Task: estimate the SCAN result for the strontium tin hafnium oxide SrSnHf<sub>2</sub>O<sub>6</sub> (space group R3) (remark: doubtful).
Answer: conduction-band effective mass 1.33 m₀

Q: What does GGA-PBEsol give for Zr6FeIn5 (space group Immm)?
A: The cell volume per atom is 20.4 Å³/atom.

Task: estimate the vdW-DF-cx result for Cs4F3Br (space group Pmmm).
Answer: conduction-band effective mass 0.41 m₀

Task: estimate the TASK result for Ge<sub>2</sub>TeS<sub>3</sub> (space group C2) (uniaxial [010] strain of -1%).
Answer: conduction-band effective mass 0.91 m₀